* amorphous ZrO1.22N0.52/4H-SiC: dielectric-dependent PBE0 (remark: a learned potential made the glass) computed electronic band gap of the insulating layer 3.941 eV
* amorphous LuO1.29N0.14/4H-SiC: dielectric-dependent PBE0 (remark: a learned potential made the glass) computed electronic band gap of the insulating layer 4.171 eV
* amorphous Y0.8Sc0.2O0.91N0.39/4H-SiC: dielectric-dependent PBE0 (remark: a learned potential made the glass) computed electronic band gap of the insulating layer 3.571 eV
* amorphous Zr0.8Mg0.2O1.8/1L-MoS2: dielectric-dependent PBE0 (remark: a learned potential made the glass; this method failed its lab check) computed electronic band gap of the insulating layer 5.876 eV
* amorphous SiZnO3 on GaN: dielectric-dependent PBE0 (remark: a learned potential made the glass) computed electronic band gap of the insulating layer 6.406 eV
* amorphous Al0.9Si0.1O1.55/GaAs: dielectric-dependent PBE0 (remark: a learned potential made the glass; this method failed its lab check) computed electronic band gap of the insulating layer 7.500 eV
* amorphous Al0.5Si0.5O1.27N0.32/GaN: dielectric-dependent PBE0 (remark: a learned potential made the glass) computed electronic band gap of the insulating layer 6.891 eV
* amorphous MgO0.73N0.18/InAlAs2: dielectric-dependent PBE0 (remark: a learned potential made the glass; this method failed its lab check) computed electronic band gap of the insulating layer 3.819 eV
* amorphous Al2Ti2O7/Ge: dielectric-dependent PBE0 (remark: a learned potential made the glass; this method failed its lab check) computed electronic band gap of the insulating layer 5.570 eV
* amorphous SixGe1−xO2 (x = 0.9)/InGaAs2: dielectric-dependent PBE0 (remark: a learned potential made the glass; this method failed its lab check) computed electronic band gap of the insulating layer 9.244 eV
* amorphous Al0.8Sc0.2O1.5 on 4H-SiC: dielectric-dependent PBE0 (remark: a learned potential made the glass) computed electronic band gap of the insulating layer 6.982 eV
* amorphous Ca0.7Y0.3O1.15 on 4H-SiC: dielectric-dependent PBE0 (remark: a learned potential made the glass) computed electronic band gap of the insulating layer 5.144 eV
* amorphous Si0.9Ti0.1O1.71N0.19/GaN: dielectric-dependent PBE0 (remark: a learned potential made the glass) computed electronic band gap of the insulating layer 7.403 eV
* amorphous TixHf1−xO2 (x = 0.6)/GaSb: dielectric-dependent PBE0 (remark: a learned potential made the glass; this method failed its lab check) computed electronic band gap of the insulating layer 4.914 eV
* amorphous Y0.9B0.1O1.5/GaN: dielectric-dependent PBE0 (remark: a learned potential made the glass) computed electronic band gap of the insulating layer 5.947 eV
* amorphous Y0.7La0.3O0.91N0.39/GaN: dielectric-dependent PBE0 (remark: a learned potential made the glass) computed electronic band gap of the insulating layer 3.363 eV
* amorphous Mg0.5Ti0.5O1.29N0.14 on SiGe3: dielectric-dependent PBE0 (remark: a learned potential made the glass; this method failed its lab check) computed electronic band gap of the insulating layer 4.754 eV
* amorphous P0.7Ga0.3O2.2/GaN: dielectric-dependent PBE0 (remark: a learned potential made the glass) computed electronic band gap of the insulating layer 8.463 eV
* amorphous Si1O1.45N0.36 on 4H-SiC: dielectric-dependent PBE0 (remark: a learned potential made the glass) computed electronic band gap of the insulating layer 7.396 eV
* amorphous Ho0.7Al0.3O1.5/GaN: dielectric-dependent PBE0 (remark: a learned potential made the glass; 4f levels left out) computed electronic band gap of the insulating layer 6.066 eV
* amorphous AlO1.29N0.14/1L-MoSe2: dielectric-dependent PBE0 (remark: a learned potential made the glass; this method failed its lab check) computed electronic band gap of the insulating layer 6.480 eV
* amorphous Y0.9La0.1O1.5/GaN: dielectric-dependent PBE0 (remark: a learned potential made the glass) computed electronic band gap of the insulating layer 5.563 eV
* amorphous Y0.8Al0.2O1.5/GaAs: dielectric-dependent PBE0 (remark: a learned potential made the glass; this method failed its lab check) computed electronic band gap of the insulating layer 6.095 eV
* amorphous Mg0.8Ta0.2O1.3/4H-SiC: dielectric-dependent PBE0 (remark: a learned potential made the glass) computed electronic band gap of the insulating layer 6.138 eV